Simulation summary

| compound | space group | method | result |
|---|---|---|---|
| SnLi | P4/mmm, #123 | r2SCAN meta-GGA | bandwidth of hyperbolic dispersion 0.77 eV; CIELAB chroma C*_ab 18; lightness index L* 93; CIELAB a* -2; CIELAB yellow-blue coordinate b* 18; plasma energy (minimum over polarisation directions) 7.06 eV |
| Cu₂BaAs₂ | P4/nmm, #129 | r2SCAN meta-GGA | bandwidth of hyperbolic dispersion 0.12 eV; CIELAB chroma C*_ab 13; lightness index L* 61; CIELAB a* 3; CIELAB yellow-blue coordinate b* -13; plasma energy (minimum over polarisation directions) 2.28 eV |
| LiMgCdIn | F-43m | r2SCAN meta-GGA | bandwidth of hyperbolic dispersion 0.00 eV; CIELAB chroma C*_ab 11; lightness index L* 95; CIELAB a* -4; CIELAB yellow-blue coordinate b* 10; plasma energy (minimum over polarisation directions) 7.65 eV |
| AlNiY | P-62m, #189 | r2SCAN meta-GGA | bandwidth of hyperbolic dispersion 0.00 eV; CIELAB chroma C*_ab 3; lightness index L* 79; CIELAB a* -3; CIELAB yellow-blue coordinate b* 1; plasma energy (minimum over polarisation directions) 3.32 eV |
| Al₂CuLi | Fm-3m, #225 | r2SCAN meta-GGA | bandwidth of hyperbolic dispersion 0.00 eV; CIELAB chroma C*_ab 4; lightness index L* 84; CIELAB a* 0.00; CIELAB yellow-blue coordinate b* -4; plasma energy (minimum over polarisation directions) 5.82 eV |
| GeNbS₄ | Pm, #6 | r2SCAN meta-GGA | bandwidth of hyperbolic dispersion 0.59 eV; CIELAB chroma C*_ab 4; lightness index L* 47; CIELAB a* 2; CIELAB yellow-blue coordinate b* -3; plasma energy (minimum over polarisation directions) 0.05 eV |
| BiSr | P6₃/mmc, #194 | r2SCAN meta-GGA | bandwidth of hyperbolic dispersion 0.00 eV; CIELAB chroma C*_ab 5; lightness index L* 70; CIELAB a* 0.00; CIELAB yellow-blue coordinate b* 5; integrated solar absorptance A_sol of an optically flat surface 64 % |
| monoclinic Bi₂Rh | - | r2SCAN meta-GGA | bandwidth of hyperbolic dispersion 0.00 eV; CIELAB chroma C*_ab 2; lightness index L* 80; CIELAB a* 0.00; CIELAB yellow-blue coordinate b* -2; plasma energy (minimum over polarisation directions) 1.40 eV |
| Al₇TiB₄ | P-3m1, #164 | r2SCAN meta-GGA | bandwidth of hyperbolic dispersion 0.00 eV; CIELAB chroma C*_ab 2; lightness index L* 93; CIELAB a* 1; CIELAB yellow-blue coordinate b* 2; plasma energy (minimum over polarisation directions) 4.03 eV |
| NaCl-type thorium monophosphide | - | r2SCAN meta-GGA | bandwidth of hyperbolic dispersion 0.00 eV; CIELAB chroma C*_ab 12; lightness index L* 51; CIELAB a* 1; CIELAB yellow-blue coordinate b* -12; plasma energy (minimum over polarisation directions) 5.63 eV |
| BeLu₃B₅ | P-62m, #189 | r2SCAN meta-GGA | bandwidth of hyperbolic dispersion 0.00 eV; CIELAB chroma C*_ab 3; lightness index L* 73; CIELAB a* 1; CIELAB yellow-blue coordinate b* 3; plasma energy (minimum over polarisation directions) 4.78 eV |
| Sn12As2P7 | P-3m1 | r2SCAN meta-GGA | bandwidth of hyperbolic dispersion 0.00 eV; CIELAB chroma C*_ab 2; lightness index L* 88; CIELAB a* 1; CIELAB yellow-blue coordinate b* -1; plasma energy (minimum over polarisation directions) 3.37 eV |
| HfBCl | P-3m1 | r²SCAN+rVV10 | bandwidth of hyperbolic dispersion 0.62 eV; CIELAB chroma C*_ab 2; lightness index L* 63; CIELAB a* -1; CIELAB yellow-blue coordinate b* -2; plasma energy (minimum over polarisation directions) 0.52 eV |
| Sc₂NH | R-3m, #166 | r2SCAN meta-GGA | bandwidth of hyperbolic dispersion 0.00 eV; CIELAB chroma C*_ab 5; lightness index L* 62; CIELAB a* -3; CIELAB yellow-blue coordinate b* -3; plasma energy (minimum over polarisation directions) 2.98 eV |
| LiMgSn | P63/mmc | r²SCAN+rVV10 | bandwidth of hyperbolic dispersion 0.04 eV; CIELAB chroma C*_ab 8; lightness index L* 85; CIELAB a* -4; CIELAB yellow-blue coordinate b* -7; plasma energy (minimum over polarisation directions) 4.95 eV |
| Pd₂Lu₇Te₂ | Imm2, #44 | r2SCAN meta-GGA | bandwidth of hyperbolic dispersion 0.00 eV; CIELAB chroma C*_ab 12; lightness index L* 73; CIELAB a* 2; CIELAB yellow-blue coordinate b* 12; plasma energy (minimum over polarisation directions) 0.89 eV |
| HgCaC₄ | P6/mmm, #191 | r2SCAN meta-GGA | bandwidth of hyperbolic dispersion 0.00 eV; CIELAB chroma C*_ab 5; lightness index L* 71; CIELAB a* -3; CIELAB yellow-blue coordinate b* -4; plasma energy (minimum over polarisation directions) 1.85 eV |
| ThBiTe | P4/nmm, #129 | r2SCAN meta-GGA | bandwidth of hyperbolic dispersion 0.82 eV; CIELAB chroma C*_ab 7; lightness index L* 68; CIELAB a* -2; CIELAB yellow-blue coordinate b* -7; plasma energy (minimum over polarisation directions) 1.28 eV |
| AlGaLi | Cmcm, #63 | r2SCAN meta-GGA | bandwidth of hyperbolic dispersion 0.00 eV; CIELAB chroma C*_ab 9; lightness index L* 84; CIELAB a* -3; CIELAB yellow-blue coordinate b* -9; plasma energy (minimum over polarisation directions) 7.10 eV |
| LuIr3B2 | P6/mmm | r2SCAN meta-GGA | bandwidth of hyperbolic dispersion 0.00 eV; CIELAB chroma C*_ab 9; lightness index L* 79; CIELAB a* -2; CIELAB yellow-blue coordinate b* 8; plasma energy (minimum over polarisation directions) 3.27 eV |
| molybdenum borocarbide | Cmcm, #63 | r²SCAN+rVV10 | bandwidth of hyperbolic dispersion 0.00 eV; CIELAB chroma C*_ab 1; lightness index L* 83; CIELAB a* 0.00; CIELAB yellow-blue coordinate b* 1; plasma energy (minimum over polarisation directions) 3.19 eV |
| Cr3Si-type trimolybdenum silicide | - | r2SCAN meta-GGA | bandwidth of hyperbolic dispersion 0.00 eV; CIELAB chroma C*_ab 1; lightness index L* 81; CIELAB a* 0.00; CIELAB yellow-blue coordinate b* -1; plasma energy (minimum over polarisation directions) 5.86 eV |
| Y₃GeC | Pm-3m, #221 | r²SCAN+rVV10 | bandwidth of hyperbolic dispersion 0.00 eV; CIELAB chroma C*_ab 7; lightness index L* 72; CIELAB a* -1; CIELAB yellow-blue coordinate b* 7; plasma energy (minimum over polarisation directions) 3.45 eV |
| Ga₂Ca₃Si₄ | P-62m, #189 | r2SCAN meta-GGA | bandwidth of hyperbolic dispersion 0.00 eV; CIELAB chroma C*_ab 17; lightness index L* 60; CIELAB a* 7; CIELAB yellow-blue coordinate b* -16; plasma energy (minimum over polarisation directions) 3.10 eV |